Simulation summary

When MgPd$_3$O$_6$ (Cmmm, orthorhombic) is calculated with r²SCAN, the energy above the convex hull is 0.0 meV per atom, the atomization energy per atom is 4.16 eV/atom and the density is 6.66 g/cm³.